{"compound": "H3O⁺-mediated Si–O bond hydrolysis in Si(OH)2F–OSi(OH)3 (SiO2 cluster model) in aqueous solution", "system": "microsolvated by 2 extra waters, 1 mol/L etchant, associative route", "method": "ωB97M-V/SMD//B3LYP-D4", "remark": "this method missed its lab check; in ωB97M-V/SMD it lies below a neighboring minimum, so is no barrier from that side; probably too high, as the hydronium must stay beside the bond", "ΔG(TS3, Si–O cleavage + H transfer) vs. separated reactants at 25 °C [kJ mol⁻¹]": 77.8}
{"compound": "splitting of the Si–H bond of the silicon-mimicking cluster Si(SiH3)2(OH)-H by a water molecule with NH3 assisting in aqueous media", "system": "microsolvated by 3 extra waters, 1 mol/L etchant, associative route", "method": "r2SCAN-D4/SMD//B3LYP-D4", "remark": "this method missed its lab check; in ωB97M-V/SMD it lies below a neighboring minimum, so is no barrier from that side", "free energy of the H-transfer transition state TS3 relative to the isolated reactants at 25 °C [kJ mol⁻¹]": 40.3}
{"compound": "Si–O bond cleavage in SiF3-OSi(OH)3 (a cluster model of SiO2) by F⁻ in aqueous solution", "system": "microsolvated by 4 extra waters, 1 mol/L etchant, associative route", "method": "r2SCAN-D4/SMD//B3LYP-D4", "remark": "this method missed its lab check; in ωB97M-V/SMD it lies below a neighboring minimum, so is no barrier from that side", "ΔG‡ of TS3 (step with 2 H transfers) with respect to the separated reactants at 25 °C [kJ mol⁻¹]": -21.7, "Gibbs free energy of the fourth transition state (H transfer) relative to the separated reactants at 25 °C [kJ mol⁻¹]": -24.2}
{"compound": "H2O2-mediated cleavage of the Zr–N bond in aqueous solution (O–O bond preserved, oxidised zirconium nitride surface modelled as a ZrF3-NHZr(OH)3 cluster)", "system": "with 3 extra explicit water molecules and 1 M etchant, route where the new group first attaches to the metal", "method": "PBE0-D3(BJ)/SMD//B3LYP-D4", "remark": "this method missed its lab check; includes the metal's uptake of water; the metal may hold too few waters; forms with a further bridge, which can be much lower, were left out", "ΔG(TS3, Zr–N cleavage + H transfer) vs. separated reactants at 25 °C [kJ mol⁻¹]": -104.3}
{"compound": "wet-etch step in which aqueous H2O2 breaks the Zr-O bond of the ZrO2 cluster model Zr(OH)2F-OZr(OH)3 while keeping its own O-O bond", "system": "with 3 extra explicit water molecules and 1 M etchant, route where the new group first attaches to the metal", "method": "ωB97M-V/SMD//B3LYP-D4", "remark": "this method missed its lab check; in ωB97M-V/SMD it lies below a neighboring minimum, so is no barrier from that side; includes the metal's uptake of water; the metal may hold too few waters; forms with a further bridge, which can be much lower, were left out", "free energy of the H-transfer transition state TS3 relative to the isolated reactants at 25 °C [kJ mol⁻¹]": -98.7}